r2SCAN+rVV10 on rescaled r2SCAN geometries gives He_i migration in cubic intermetallic CoAl (Pm-3m) (remark: not checked against measurements; run without spin, though r2SCAN would give the crystal moments; the barrier differs much at the rougher settings that chose the path) a migration barrier for diffusion in three dimensions (without zero-point energy) of 0.29 eV and a migration barrier for diffusion in three dimensions (with zero-point energy from r2SCAN) of 0.28 eV.
RPBE on rescaled r2SCAN geometries gives B_i migration in tetragonal intermetallic Ru2Al3 (I4/mmm) (remark: not checked against measurements) a migration barrier for diffusion in three dimensions (without zero-point energy) of 1.98 eV and a migration barrier for diffusion in three dimensions (with zero-point energy from r2SCAN) of 1.95 eV.